DFT results

- amorphous SiO2 slab bearing 4.1 OH per square nanometer of surface, band of the O-H stretch of OH bonded to Si (2 modes per cell) at the reacting site after the step O-H* + O-MoOCl3* → (O)2MoOCl2* + HCl (earlier: MoOCl4 binds at O-H and loses Cl as HCl), 1.5 nm² cell: PBEsol (remark: not checked against measurements; one small patch, and a learned potential made the glass; another conformer than in r2SCAN+rVV10; the product may have lower forms; rough, from few k-points) integrated IR absorption intensity per cell, summed over both in-plane polarisations 160 km/mol